Simulation summary

MoW5Al8 (Cmmm) / MS-PBEl (remark: doubtful: it includes the strain energy of another functional's geometry) / ΔE_mix vs. I4/mmm W3Al4 and I4/mmm Mo3Al4: -5.723 meV/atom